Relaxed structures from a DFT study of SiCl3OC(CH3)(CHC(CH3)(O)) adsorbed on Co/Si-terminated CoSi2(110)

They can include metastable forms and reference structures, such as a clean host or a free molecule. Learned potentials proposed many of the starting structures, and made any amorphous part.

A slab (C5Cl3Co40H7O2Si81), relaxed in rev-vdW-DF2 with the first 72 atoms held:
138
Lattice="13.1029 0 0 -4.3676 12.3535 0 0 0 27.5" pbc="T T F"
Co 0 0 6
Co 6.551 0 6
Si 2.184 0.772 6
Si 8.735 0.772 6
Si 0 2.316 6
Si 6.551 2.316 6
Co 2.184 3.088 6
Co 8.735 3.088 6
Si 4.368 3.861 6
Si 10.919 3.861 6
Si 2.184 5.405 6
Si 8.735 5.405 6
Co -2.184 6.177 6
Co 4.368 6.177 6
Si 0 6.949 6
Si 6.551 6.949 6
Si -2.184 8.493 6
Si 4.368 8.493 6
Co 0 9.265 6
Co 6.552 9.265 6
Si 2.184 10.037 6
Si 8.735 10.037 6
Si 0 11.581 6
Si 6.551 11.581 6
Co 3.276 0 7.891
Co 9.827 0 7.891
Si 5.46 0.772 7.891
Si 12.011 0.772 7.891
Si 3.276 2.316 7.891
Si 9.827 2.316 7.891
Co -1.092 3.088 7.891
Co 5.459 3.088 7.891
Si 1.092 3.861 7.891
Si 7.643 3.861 7.891
Si -1.092 5.405 7.891
Si 5.46 5.405 7.891
Co 1.092 6.177 7.891
Co 7.643 6.177 7.891
Si 3.276 6.949 7.891
Si 9.827 6.949 7.891
Si 1.092 8.493 7.891
Si 7.643 8.493 7.891
Co -3.276 9.265 7.891
Co 3.276 9.265 7.891
Si -1.092 10.037 7.891
Si 5.46 10.037 7.891
Si -3.276 11.581 7.891
Si 3.276 11.581 7.891
Co 0 0 9.783
Co 6.551 0 9.783
Si 2.184 0.772 9.783
Si 8.735 0.772 9.783
Si 0 2.316 9.783
Si 6.551 2.316 9.783
Co 2.184 3.088 9.783
Co 8.735 3.088 9.783
Si 4.368 3.861 9.783
Si 10.919 3.861 9.783
Si 2.184 5.405 9.783
Si 8.735 5.405 9.783
Co -2.184 6.177 9.783
Co 4.368 6.177 9.783
Si 0 6.949 9.783
Si 6.551 6.949 9.783
Si -2.184 8.493 9.783
Si 4.368 8.493 9.783
Co 0 9.265 9.783
Co 6.552 9.265 9.783
Si 2.184 10.037 9.783
Si 8.735 10.037 9.783
Si 0 11.581 9.783
Si 6.551 11.581 9.783
Co 9.847 0.009 11.631
Co 11.99 3.103 11.6
Si 5.507 5.414 11.63
Co 7.668 6.19 11.613
Si 3.264 6.972 11.644
Co -3.27 9.281 11.623
Co 3.281 9.276 11.636
Co -1.075 12.333 11.593
Si 5.468 0.739 11.705
Si 12.034 0.784 11.689
Si 3.225 2.283 11.744
Si 9.809 2.329 11.698
Si 7.65 3.868 11.683
Si -1.154 5.405 11.735
Si 9.845 6.96 11.728
Si 1.096 8.504 11.68
Si 7.646 8.518 11.706
Si -1.075 10.023 11.697
Si 5.485 10.046 11.702
Si -3.281 11.597 11.687
Si 3.291 11.59 11.693
Co 5.421 3.089 11.771
Si 1.085 3.792 11.764
Co 1.084 6.135 11.762
Si 6.66 2.225 13.449
Co 4.41 6.191 13.409
Si -0.122 7.025 13.42
Si 10.928 3.84 13.546
Si 4.252 3.885 13.548
Si 8.637 5.417 13.542
Si 6.564 6.985 13.544
Si 4.43 8.496 13.518
Si 2.2 9.987 13.539
Si -0.001 11.589 13.548
Si 6.593 11.64 13.546
Co 0.058 0.087 13.578
Si 2.305 0.593 13.557
Si 8.796 0.748 13.566
Si -0.213 2.382 13.596
Co 8.734 3.103 13.569
Si 2.255 5.332 13.555
Co 10.846 6.211 13.646
Si -2.249 8.585 13.582
Co 0.002 9.261 13.572
Co 6.598 9.325 13.569
Si 8.792 10.09 13.564
Co 2.223 12.311 13.57
Co 2.029 2.84 13.717
O 4.368 3.448 15.208
C 1.868 5.174 15.481
C 3.135 2.889 15.582
C 1.955 3.668 15.642
O 0.476 5.558 15.683
H 4.019 0.974 16.059
H 1.137 3.229 16.221
H 3.835 5.661 16.218
H 2.704 7.042 16.204
Cl 10.773 6.105 16.276
C 2.792 5.962 16.395
C 3.318 1.703 16.486
H 2.362 1.206 16.701
Si -0.374 6.117 16.943
H 3.747 2.068 17.436
H 2.561 5.756 17.457
Cl 0.095 8.034 17.451
Cl -0.229 4.916 18.588

A slab (C5Cl3Co40H7O2Si81), relaxed in rev-vdW-DF2 with the first 72 atoms held:
138
Lattice="13.1029 0 0 -4.3676 12.3535 0 0 0 27.5" pbc="T T F"
Co 0 0 6
Co 6.551 0 6
Si 2.184 0.772 6
Si 8.735 0.772 6
Si 0 2.316 6
Si 6.551 2.316 6
Co 2.184 3.088 6
Co 8.735 3.088 6
Si 4.368 3.861 6
Si 10.919 3.861 6
Si 2.184 5.405 6
Si 8.735 5.405 6
Co -2.184 6.177 6
Co 4.368 6.177 6
Si 0 6.949 6
Si 6.551 6.949 6
Si -2.184 8.493 6
Si 4.368 8.493 6
Co 0 9.265 6
Co 6.552 9.265 6
Si 2.184 10.037 6
Si 8.735 10.037 6
Si 0 11.581 6
Si 6.551 11.581 6
Co 3.276 0 7.891
Co 9.827 0 7.891
Si 5.46 0.772 7.891
Si 12.011 0.772 7.891
Si 3.276 2.316 7.891
Si 9.827 2.316 7.891
Co -1.092 3.088 7.891
Co 5.459 3.088 7.891
Si 1.092 3.861 7.891
Si 7.643 3.861 7.891
Si -1.092 5.405 7.891
Si 5.46 5.405 7.891
Co 1.092 6.177 7.891
Co 7.643 6.177 7.891
Si 3.276 6.949 7.891
Si 9.827 6.949 7.891
Si 1.092 8.493 7.891
Si 7.643 8.493 7.891
Co -3.276 9.265 7.891
Co 3.276 9.265 7.891
Si -1.092 10.037 7.891
Si 5.46 10.037 7.891
Si -3.276 11.581 7.891
Si 3.276 11.581 7.891
Co 0 0 9.783
Co 6.551 0 9.783
Si 2.184 0.772 9.783
Si 8.735 0.772 9.783
Si 0 2.316 9.783
Si 6.551 2.316 9.783
Co 2.184 3.088 9.783
Co 8.735 3.088 9.783
Si 4.368 3.861 9.783
Si 10.919 3.861 9.783
Si 2.184 5.405 9.783
Si 8.735 5.405 9.783
Co -2.184 6.177 9.783
Co 4.368 6.177 9.783
Si 0 6.949 9.783
Si 6.551 6.949 9.783
Si -2.184 8.493 9.783
Si 4.368 8.493 9.783
Co 0 9.265 9.783
Co 6.552 9.265 9.783
Si 2.184 10.037 9.783
Si 8.735 10.037 9.783
Si 0 11.581 9.783
Si 6.551 11.581 9.783
Co 3.282 0.016 11.623
Co 9.833 0.012 11.636
Co -1.072 3.097 11.631
Co 5.476 3.068 11.593
Co 1.071 6.192 11.6
Si 7.69 8.503 11.63
Co -3.252 9.279 11.613
Si 5.448 10.061 11.644
Si 5.476 0.758 11.697
Si 12.037 0.781 11.702
Si 3.27 2.332 11.687
Si 9.842 2.326 11.692
Si 7.652 3.828 11.705
Si 1.115 3.872 11.689
Si -1.11 5.417 11.699
Si 5.409 5.371 11.745
Si 9.834 6.957 11.683
Si 1.03 8.493 11.735
Si -1.075 10.049 11.728
Si -3.273 11.606 11.707
Si 3.281 11.592 11.68
Co 7.605 6.179 11.771
Si 3.269 6.88 11.764
Co 3.268 9.223 11.761
Si 8.843 5.313 13.449
Co 6.594 9.281 13.41
Si 2.063 10.114 13.42
Si 8.751 0.722 13.539
Si 6.551 2.324 13.547
Si 0.041 2.376 13.546
Si 0.009 6.928 13.547
Si 6.435 6.974 13.547
Si -2.282 8.506 13.542
Si 8.748 10.075 13.544
Si 6.614 11.585 13.518
Co 0.047 0.061 13.569
Si 2.241 0.824 13.564
Co 8.775 3.046 13.57
Co 2.242 3.175 13.579
Si 4.489 3.682 13.557
Si 10.981 3.837 13.567
Si 1.972 5.47 13.597
Co -2.185 6.192 13.569
Si 4.438 8.422 13.556
Co -0.073 9.3 13.645
Si -0.065 11.673 13.582
Co 2.185 12.35 13.57
Co 4.214 5.929 13.717
O 6.553 6.54 15.208
C 4.05 8.264 15.482
C 5.32 5.981 15.583
C 4.14 6.758 15.644
O 2.658 8.644 15.684
H 6.207 4.065 16.053
H 3.322 6.316 16.222
H 6.016 8.752 16.222
H 4.887 10.134 16.199
Cl -0.145 9.197 16.281
C 4.974 9.055 16.395
C 5.505 4.792 16.483
H 4.55 4.293 16.697
Si 1.813 9.219 16.942
H 5.935 5.155 17.433
Cl 2.283 11.141 17.427
H 4.74 8.855 17.457
Cl 1.968 8.035 18.599

A slab (C5Cl3Co40H7O2Si81), relaxed in rev-vdW-DF2 with the first 72 atoms held:
138
Lattice="13.1029 0 0 -4.3676 12.3535 0 0 0 27.5" pbc="T T F"
Co 0 0 6
Co 6.551 0 6
Si 2.184 0.772 6
Si 8.735 0.772 6
Si 0 2.316 6
Si 6.551 2.316 6
Co 2.184 3.088 6
Co 8.735 3.088 6
Si 4.368 3.861 6
Si 10.919 3.861 6
Si 2.184 5.405 6
Si 8.735 5.405 6
Co -2.184 6.177 6
Co 4.368 6.177 6
Si 0 6.949 6
Si 6.551 6.949 6
Si -2.184 8.493 6
Si 4.368 8.493 6
Co 0 9.265 6
Co 6.552 9.265 6
Si 2.184 10.037 6
Si 8.735 10.037 6
Si 0 11.581 6
Si 6.551 11.581 6
Co 3.276 0 7.891
Co 9.827 0 7.891
Si 5.46 0.772 7.891
Si 12.011 0.772 7.891
Si 3.276 2.316 7.891
Si 9.827 2.316 7.891
Co -1.092 3.088 7.891
Co 5.459 3.088 7.891
Si 1.092 3.861 7.891
Si 7.643 3.861 7.891
Si -1.092 5.405 7.891
Si 5.46 5.405 7.891
Co 1.092 6.177 7.891
Co 7.643 6.177 7.891
Si 3.276 6.949 7.891
Si 9.827 6.949 7.891
Si 1.092 8.493 7.891
Si 7.643 8.493 7.891
Co -3.276 9.265 7.891
Co 3.276 9.265 7.891
Si -1.092 10.037 7.891
Si 5.46 10.037 7.891
Si -3.276 11.581 7.891
Si 3.276 11.581 7.891
Co 0 0 9.783
Co 6.551 0 9.783
Si 2.184 0.772 9.783
Si 8.735 0.772 9.783
Si 0 2.316 9.783
Si 6.551 2.316 9.783
Co 2.184 3.088 9.783
Co 8.735 3.088 9.783
Si 4.368 3.861 9.783
Si 10.919 3.861 9.783
Si 2.184 5.405 9.783
Si 8.735 5.405 9.783
Co -2.184 6.177 9.783
Co 4.368 6.177 9.783
Si 0 6.949 9.783
Si 6.551 6.949 9.783
Si -2.184 8.493 9.783
Si 4.368 8.493 9.783
Co 0 9.265 9.783
Co 6.552 9.265 9.783
Si 2.184 10.037 9.783
Si 8.735 10.037 9.783
Si 0 11.581 9.783
Si 6.551 11.581 9.783
Si 9.861 2.313 11.644
Co -1.075 3.091 11.603
Co 1.097 6.168 11.613
Co 7.643 6.194 11.629
Co 3.283 9.261 11.619
Co 9.811 9.257 11.631
Co 5.462 12.345 11.627
Si 12.018 0.766 11.686
Si 3.251 2.328 11.706
Si 1.103 3.858 11.7
Si 7.671 3.885 11.684
Si -1.1 5.412 11.703
Si 5.465 5.429 11.685
Si 3.283 6.942 11.69
Si 9.845 6.939 11.708
Si 1.097 8.477 11.658
Si 7.621 8.507 11.711
Si -1.109 10.004 11.675
Si 5.472 10.025 11.713
Si -3.298 11.567 11.684
Si 3.28 11.579 11.702
Si 5.526 0.727 11.816
Co 5.465 3.061 11.77
Co -1.064 12.348 11.769
Si 2.035 0.845 13.416
Si 4.243 3.96 13.42
Si 8.835 0.825 13.548
Si 6.726 2.307 13.531
Co 8.877 3.135 13.479
Si 8.723 5.44 13.532
Si -2.203 8.505 13.543
Co -0.003 9.184 13.496
Si 2.18 9.953 13.532
Si 8.754 10.018 13.543
Si 6.504 11.585 13.547
Si -0.109 2.325 13.562
Co 2.106 3.131 13.602
Si 11.041 3.856 13.577
Si 2.132 5.494 13.575
Co -2.171 6.172 13.591
Co 4.363 6.21 13.57
Si 0.037 6.882 13.564
Si 6.574 6.924 13.55
Si 4.337 8.533 13.552
Co 6.545 9.262 13.595
Si 0.061 11.487 13.553
Co 8.692 12.336 13.569
Co 2.341 12.243 13.707
O -0.101 12.177 15.131
C 6.225 2.264 15.425
O 4.83 2.647 15.583
C 1.202 12.066 15.625
C 6.459 0.791 15.666
H 8.177 2.879 16.12
H 6.97 4.187 16.098
H 0.976 9.972 16.127
H 7.358 0.585 16.255
Cl 2 2.957 16.259
C 7.119 3.119 16.311
C 1.386 10.899 16.556
H 2.442 10.742 16.814
Si 3.953 2.995 16.911
H 6.918 2.925 17.381
H 0.82 11.117 17.478
Cl 4.328 4.868 17.623
Cl 4.215 1.632 18.404

A slab (C5Cl3Co40H7O2Si81), relaxed in rev-vdW-DF2 with the first 72 atoms held:
138
Lattice="13.1029 0 0 -4.3676 12.3535 0 0 0 27.5" pbc="T T F"
Co 0 0 6
Co 6.551 0 6
Si 2.184 0.772 6
Si 8.735 0.772 6
Si 0 2.316 6
Si 6.551 2.316 6
Co 2.184 3.088 6
Co 8.735 3.088 6
Si 4.368 3.861 6
Si 10.919 3.861 6
Si 2.184 5.405 6
Si 8.735 5.405 6
Co -2.184 6.177 6
Co 4.368 6.177 6
Si 0 6.949 6
Si 6.551 6.949 6
Si -2.184 8.493 6
Si 4.368 8.493 6
Co 0 9.265 6
Co 6.552 9.265 6
Si 2.184 10.037 6
Si 8.735 10.037 6
Si 0 11.581 6
Si 6.551 11.581 6
Co 3.276 0 7.891
Co 9.827 0 7.891
Si 5.46 0.772 7.891
Si 12.011 0.772 7.891
Si 3.276 2.316 7.891
Si 9.827 2.316 7.891
Co -1.092 3.088 7.891
Co 5.459 3.088 7.891
Si 1.092 3.861 7.891
Si 7.643 3.861 7.891
Si -1.092 5.405 7.891
Si 5.46 5.405 7.891
Co 1.092 6.177 7.891
Co 7.643 6.177 7.891
Si 3.276 6.949 7.891
Si 9.827 6.949 7.891
Si 1.092 8.493 7.891
Si 7.643 8.493 7.891
Co -3.276 9.265 7.891
Co 3.276 9.265 7.891
Si -1.092 10.037 7.891
Si 5.46 10.037 7.891
Si -3.276 11.581 7.891
Si 3.276 11.581 7.891
Co 0 0 9.783
Co 6.551 0 9.783
Si 2.184 0.772 9.783
Si 8.735 0.772 9.783
Si 0 2.316 9.783
Si 6.551 2.316 9.783
Co 2.184 3.088 9.783
Co 8.735 3.088 9.783
Si 4.368 3.861 9.783
Si 10.919 3.861 9.783
Si 2.184 5.405 9.783
Si 8.735 5.405 9.783
Co -2.184 6.177 9.783
Co 4.368 6.177 9.783
Si 0 6.949 9.783
Si 6.551 6.949 9.783
Si -2.184 8.493 9.783
Si 4.368 8.493 9.783
Co 0 9.265 9.783
Co 6.552 9.265 9.783
Si 2.184 10.037 9.783
Si 8.735 10.037 9.783
Si 0 11.581 9.783
Si 6.551 11.581 9.783
Co 3.291 0.005 11.637
Co 5.461 3.038 11.628
Co -1.079 3.106 11.648
Si 7.617 3.874 11.633
Co 1.097 6.185 11.623
Co 7.633 6.181 11.632
Co 3.277 9.27 11.618
Si 12.019 0.78 11.702
Si 3.261 2.329 11.709
Si 9.834 2.351 11.682
Si 1.115 3.865 11.708
Si -1.096 5.435 11.703
Si 5.438 5.375 11.693
Si 3.294 6.932 11.707
Si 9.838 6.951 11.695
Si 1.069 8.496 11.681
Si 7.648 8.49 11.667
Co -3.279 9.276 11.65
Si -1.079 10.035 11.695
Si 5.468 10.019 11.718
Si -3.27 11.588 11.673
Co 9.818 0.007 11.754
Si 5.501 0.714 11.773
Si 3.252 11.587 11.765
Si 8.666 0.933 13.49
Si 0.016 2.315 13.524
Co 8.666 3.21 13.478
Si 10.88 3.908 13.498
Si 4.334 8.447 13.542
Si -2.197 8.536 13.54
Co 6.58 9.14 13.522
Si 2.191 9.925 13.496
Co -4.306 12.352 13.528
Si 2.223 0.788 13.552
Si 6.52 2.305 13.565
Co 2.206 3.119 13.59
Si 4.434 3.792 13.571
Si 2.12 5.441 13.558
Si 8.75 5.485 13.554
Co 4.351 6.104 13.579
Co -2.163 6.232 13.579
Si 0.048 6.943 13.55
Si 6.535 6.859 13.551
Co -0.004 9.274 13.579
Si 8.71 10.039 13.576
Si 6.596 11.504 13.559
Si -0.064 11.605 13.561
Co 2.142 12.246 13.797
O 5.869 11.689 15.073
C 9.167 0.287 15.246
C 3.506 11.881 15.491
H 3.66 10.8 15.554
C 6.664 0 16.023
H 10.58 1.688 16.042
C 9.593 1.284 16.312
H 1.437 10.405 16.348
O 6.615 1.334 16.433
H 8.886 2.119 16.399
C 1.357 11.425 16.747
H 0.31 11.747 16.66
Cl 3.726 2.11 17.096
Cl 6.376 4.127 17.23
H 9.673 0.78 17.29
Si 5.728 2.217 17.474
H 1.628 11.401 17.817
Cl 6.069 1.62 19.398
